## BaCuNpSe3 (space group P21/m)
r²SCAN+rVV10 results
hole effective mass m_h* at 2° from [100]: 0.46 m₀
hole mass 2° off the ab-plane normal: 2.5 m₀
hole eff. mass (b direction): 6.1 m₀